{"compound": "ordered Mg0.4Cd0.6S0.2Se0.8", "space_group": "R3m", "method": "GGA-PBEsol", "elastic modulus C13 [GPa]": 35.90, "elastic modulus C33 [GPa]": 81.32, "elastic modulus C44 [GPa]": 13.34, "Hill-averaged Poisson ratio": 0.362, "aggregate compressional wave velocity VP [km/s]": 3.969, "speed of sound (shear waves, polycrystal) [km/s]": 1.844}
{"compound": "ordered Cs0.5K0.5LiSe", "space_group": "P4mm", "method": "GGA-PBEsol", "elastic modulus C13 [GPa]": 13.15, "elastic modulus C33 [GPa]": 22.22, "elastic modulus C44 [GPa]": 8.38, "Hill-averaged Poisson ratio": 0.250, "aggregate compressional wave velocity VP [km/s]": 3.127, "speed of sound (shear waves, polycrystal) [km/s]": 1.806}
{"compound": "ordered Cd0.5Zn0.5S0.625Se0.375", "space_group": "R3m", "method": "GGA-PBEsol", "elastic modulus C13 [GPa]": 43.54, "elastic modulus C33 [GPa]": 117.7, "elastic modulus C44 [GPa]": 17.68, "Hill-averaged Poisson ratio": 0.346, "aggregate compressional wave velocity VP [km/s]": 4.283, "speed of sound (shear waves, polycrystal) [km/s]": 2.079}
{"compound": "HfMn3P2", "space_group": "I4mm", "method": "GGA-PBEsol", "elastic modulus C13 [GPa]": 116.6, "elastic modulus C33 [GPa]": 323.6, "elastic modulus C44 [GPa]": 85.04, "maximum atom-resolved spin moment [μ_B]": 2.912, "Hill-averaged Poisson ratio": 0.279, "aggregate compressional wave velocity VP [km/s]": 5.930}
{"compound": "ordered Ga0.5Al1.5BP3", "space_group": "P3m1", "method": "GGA-PBEsol", "elastic modulus C13 [GPa]": 52.46, "elastic modulus C33 [GPa]": 236.3, "elastic modulus C44 [GPa]": 48.03, "Hill-averaged Poisson ratio": 0.259, "empirically estimated Vickers hardness [GPa]": 8.638, "aggregate compressional wave velocity VP [km/s]": 7.844}
{"compound": "FeBi2", "space_group": "I4/mcm", "method": "GGA-PBEsol", "elastic modulus C13 [GPa]": 61.35, "elastic modulus C33 [GPa]": 128.5, "elastic modulus C44 [GPa]": 19.29, "maximum atom-resolved spin moment [μ_B]": 2.484, "Hill-averaged Poisson ratio": 0.348, "aggregate compressional wave velocity VP [km/s]": 3.096}
{"compound": "SrMg5P4", "space_group": "P-3m1", "method": "SG4", "elastic modulus C13 [GPa]": 33.01, "elastic modulus C33 [GPa]": 102.4, "elastic modulus C44 [GPa]": 40.61, "Hill-averaged Poisson ratio": 0.259, "aggregate compressional wave velocity VP [km/s]": 6.409, "speed of sound (shear waves, polycrystal) [km/s]": 3.657}
{"compound": "D022 WNi3", "method": "GGA-PBEsol", "elastic modulus C13 [GPa]": 215.7, "elastic modulus C33 [GPa]": 390.6, "elastic modulus C44 [GPa]": 160.3, "Hill-averaged Poisson ratio": 0.320, "aggregate compressional wave velocity VP [km/s]": 5.740, "speed of sound (shear waves, polycrystal) [km/s]": 2.954}
{"compound": "Fe2RuAl3", "space_group": "P4/mmm", "method": "GGA-PBEsol", "elastic modulus C13 [GPa]": 153.2, "elastic modulus C33 [GPa]": 298.9, "elastic modulus C44 [GPa]": 142.0, "maximum atom-resolved spin moment [μ_B]": 0.781, "Hill-averaged Poisson ratio": 0.259, "aggregate compressional wave velocity VP [km/s]": 7.098}
{"compound": "Ca2TeCl2", "space_group": "P-3m1", "method": "DFT-LDA", "elastic modulus C13 [GPa]": 42.87, "elastic modulus C33 [GPa]": 64.43, "elastic modulus C44 [GPa]": 36.07, "Hill-averaged Poisson ratio": 0.315, "aggregate compressional wave velocity VP [km/s]": 4.668, "speed of sound (shear waves, polycrystal) [km/s]": 2.426}
{"compound": "NiNbAl2", "space_group": "P4/mmm", "method": "GGA-PBEsol", "elastic modulus C13 [GPa]": 116.8, "elastic modulus C33 [GPa]": 238.5, "elastic modulus C44 [GPa]": 116.8, "Hill-averaged Poisson ratio": 0.266, "aggregate compressional wave velocity VP [km/s]": 6.792, "speed of sound (shear waves, polycrystal) [km/s]": 3.834}
{"compound": "ScIn2N3", "space_group": "P-3m1", "method": "GGA-PBEsol", "elastic modulus C13 [GPa]": 99.76, "elastic modulus C33 [GPa]": 356.2, "elastic modulus C44 [GPa]": 91.57, "Hill-averaged Poisson ratio": 0.258, "aggregate compressional wave velocity VP [km/s]": 6.808, "speed of sound (shear waves, polycrystal) [km/s]": 3.888}
{"compound": "Mg2AsCl", "space_group": "P4/mmm", "method": "vdW-DF2", "elastic modulus C13 [GPa]": 21.53, "elastic modulus C33 [GPa]": 108.0, "elastic modulus C44 [GPa]": 33.57, "Hill-averaged Poisson ratio": 0.226, "aggregate compressional wave velocity VP [km/s]": 5.103, "speed of sound (shear waves, polycrystal) [km/s]": 3.035}
{"compound": "Ba2AgP", "space_group": "R-3m", "method": "GGA-PBEsol", "elastic modulus C13 [GPa]": 17.86, "elastic modulus C33 [GPa]": 31.05, "elastic modulus C44 [GPa]": 16.19, "Hill-averaged Poisson ratio": 0.281, "aggregate compressional wave velocity VP [km/s]": 2.945, "speed of sound (shear waves, polycrystal) [km/s]": 1.625}
{"compound": "RbIrS2", "space_group": "P-3m1", "method": "GGA-PBEsol", "elastic modulus C13 [GPa]": 39.52, "elastic modulus C33 [GPa]": 118.1, "elastic modulus C44 [GPa]": 31.63, "Hill-averaged Poisson ratio": 0.274, "aggregate compressional wave velocity VP [km/s]": 4.423, "speed of sound (shear waves, polycrystal) [km/s]": 2.469}
{"compound": "LaNaOS", "space_group": "P4/nmm", "method": "optB88-vdW", "elastic modulus C13 [GPa]": 37.23, "elastic modulus C33 [GPa]": 92.77, "elastic modulus C44 [GPa]": 27.16, "Hill-averaged Poisson ratio": 0.270, "aggregate compressional wave velocity VP [km/s]": 4.995, "speed of sound (shear waves, polycrystal) [km/s]": 2.806}